formula	case	theory	remark	result
isolated neutral Kr–Au atom pair	lowest electronic state found, classical scattering by the repulsive part of the potential, by centre-of-mass energy	scalar-relativistic CCSD(T)	not checked against measurements	momentum-transfer cross section (at 100 eV) 5.11 Å²; momentum-transfer cross section (at 300 eV) 3.33 Å²; momentum-transfer cross section (at 1000 eV) 1.91 Å²; momentum-transfer cross section (at 3000 eV) 1.05 Å²
isolated neutral B–Al atom pair	lowest electronic state found, classical scattering by the repulsive part of the potential, by centre-of-mass energy	scalar-relativistic LDA	not checked against measurements	momentum-transfer cross section (at 100 eV) 1.65 Å²; momentum-transfer cross section (at 300 eV) 0.802 Å²; momentum-transfer cross section (at 1000 eV) 0.316 Å²; momentum-transfer cross section (at 3000 eV) 0.105 Å²
isolated neutral Br–Mo atom pair	lowest electronic state found, classical scattering by the repulsive part of the potential, by centre-of-mass energy	scalar-relativistic LDA	not checked against measurements	momentum-transfer cross section (at 100 eV) 4.65 Å²; momentum-transfer cross section (at 300 eV) 2.93 Å²; momentum-transfer cross section (at 1000 eV) 1.56 Å²; momentum-transfer cross section (at 3000 eV) 0.826 Å²
an isolated pair of neutral H and Rb atoms	lowest electronic state found, classical scattering by the repulsive part of the potential, by centre-of-mass energy	scalar-relativistic MP2	not checked against measurements; less sure, as one determinant describes the pair poorly	momentum-transfer cross section (at 100 eV) 1.08 Å²; momentum-transfer cross section (at 300 eV) 0.457 Å²; momentum-transfer cross section (at 1000 eV) 0.151 Å²; momentum-transfer cross section (at 3000 eV) 0.0479 Å²
an isolated pair of neutral Li and Hg atoms	lowest electronic state found, classical scattering by the repulsive part of the potential, by centre-of-mass energy	scalar-relativistic PBE0	not checked against measurements	momentum-transfer cross section (at 100 eV) 2.34 Å²; momentum-transfer cross section (at 300 eV) 1.24 Å²; momentum-transfer cross section (at 1000 eV) 0.553 Å²; momentum-transfer cross section (at 3000 eV) 0.234 Å²
isolated neutral Br–Sr atom pair	lowest electronic state found, classical scattering by the repulsive part of the potential, by centre-of-mass energy	scalar-relativistic Hartree-Fock	not checked against measurements	momentum-transfer cross section (at 100 eV) 5.13 Å²; momentum-transfer cross section (at 300 eV) 2.99 Å²; momentum-transfer cross section (at 1000 eV) 1.52 Å²; momentum-transfer cross section (at 3000 eV) 0.801 Å²
isolated neutral Nb–Pd atom pair	lowest electronic state found, classical scattering by the repulsive part of the potential, by centre-of-mass energy	scalar-relativistic ωB97M-V	not checked against measurements	momentum-transfer cross section (at 100 eV) 4.58 Å²; momentum-transfer cross section (at 300 eV) 3.04 Å²; momentum-transfer cross section (at 1000 eV) 1.78 Å²; momentum-transfer cross section (at 3000 eV) 0.956 Å²
isolated neutral In–Tl atom pair	lowest electronic state found, classical scattering by the repulsive part of the potential, by centre-of-mass energy	scalar-relativistic ωB97M-V	not checked against measurements	momentum-transfer cross section (at 100 eV) 5.88 Å²; momentum-transfer cross section (at 300 eV) 3.89 Å²; momentum-transfer cross section (at 1000 eV) 2.23 Å²; momentum-transfer cross section (at 3000 eV) 1.26 Å²
isolated neutral Be–In atom pair	lowest electronic state found, classical scattering by the repulsive part of the potential, by centre-of-mass energy	scalar-relativistic ωB97M-V	not checked against measurements	momentum-transfer cross section (at 100 eV) 2.43 Å²; momentum-transfer cross section (at 300 eV) 1.33 Å²; momentum-transfer cross section (at 1000 eV) 0.579 Å²; momentum-transfer cross section (at 3000 eV) 0.241 Å²
an isolated pair of neutral O and Ti atoms	lowest electronic state found, classical scattering by the repulsive part of the potential, by centre-of-mass energy	scalar-relativistic Hartree-Fock	not checked against measurements	momentum-transfer cross section (at 100 eV) 2.02 Å²; momentum-transfer cross section (at 300 eV) 1.20 Å²; momentum-transfer cross section (at 1000 eV) 0.575 Å²; momentum-transfer cross section (at 3000 eV) 0.234 Å²
isolated neutral Al–Se atom pair	lowest electronic state found, classical scattering by the repulsive part of the potential, by centre-of-mass energy	scalar-relativistic Hartree-Fock	not checked against measurements	momentum-transfer cross section (at 100 eV) 3.37 Å²; momentum-transfer cross section (at 300 eV) 1.90 Å²
an isolated pair of neutral Ga and Mo atoms	lowest electronic state found, classical scattering by the repulsive part of the potential, by centre-of-mass energy	scalar-relativistic LDA	not checked against measurements	momentum-transfer cross section (at 100 eV) 4.21 Å²; momentum-transfer cross section (at 300 eV) 2.62 Å²; momentum-transfer cross section (at 1000 eV) 1.43 Å²; momentum-transfer cross section (at 3000 eV) 0.775 Å²
an isolated pair of neutral Ge and Se atoms	lowest electronic state found, classical scattering by the repulsive part of the potential, by centre-of-mass energy	scalar-relativistic LDA	not checked against measurements	momentum-transfer cross section (at 100 eV) 3.84 Å²; momentum-transfer cross section (at 300 eV) 2.42 Å²; momentum-transfer cross section (at 1000 eV) 1.36 Å²; momentum-transfer cross section (at 3000 eV) 0.707 Å²
isolated neutral Ca–Os atom pair	lowest electronic state found, classical scattering by the repulsive part of the potential, by centre-of-mass energy	scalar-relativistic LDA	not checked against measurements	momentum-transfer cross section (at 100 eV) 4.01 Å²; momentum-transfer cross section (at 300 eV) 2.61 Å²; momentum-transfer cross section (at 1000 eV) 1.48 Å²; momentum-transfer cross section (at 3000 eV) 0.779 Å²
isolated neutral P–Zn atom pair	lowest electronic state found, classical scattering by the repulsive part of the potential, by centre-of-mass energy	scalar-relativistic LDA	not checked against measurements	momentum-transfer cross section (at 100 eV) 2.99 Å²; momentum-transfer cross section (at 300 eV) 1.78 Å²; momentum-transfer cross section (at 1000 eV) 0.927 Å²; momentum-transfer cross section (at 3000 eV) 0.434 Å²
isolated neutral He–Ar atom pair	lowest electronic state found, classical scattering by the repulsive part of the potential, by centre-of-mass energy	scalar-relativistic MP2	the same calculation in r2SCAN missed its lab check on noble gases' repulsion below 80 eV	momentum-transfer cross section (at 100 eV) 1.28 Å²; momentum-transfer cross section (at 300 eV) 0.566 Å²; momentum-transfer cross section (at 1000 eV) 0.191 Å²; momentum-transfer cross section (at 3000 eV) 0.0552 Å²